We ran RPBE on Cd3Se3TeZn (R3m, #160) (remark: doubtful: it includes the strain energy of another functional's geometry) and found that its energy of mixing ΔE_mix (reference states: Cd3ZnTe4 and Cd3ZnSe4, both in space group P-43m) is 10.97 meV/atom.